an NMR calculation (GIPAW in r2SCAN-L, calibrated on measured shifts) run on NaBeP (P4/nmm), element: P finished: δ(³¹P) = -364 ppm
DFT-r2SCAN run on HfTi3TaN5 (Imm2) finished: density ρ = 9.34 g cm⁻³, energy relative to competing phases = 85 meV per atom, cohesive energy E_c = 6.97 eV atom⁻¹, DOS at E_F = 0.42 per eV per atom
DFT-r2SCAN run on Cs2LiRh2ZnAs2Se2 (P-4m2) finished: computed VBM–CBM gap = 0.00 eV
DFT-HSE06 run on CuAuGaAlTe4 (I-4) finished: computed lowest direct bandgap = 1.18 eV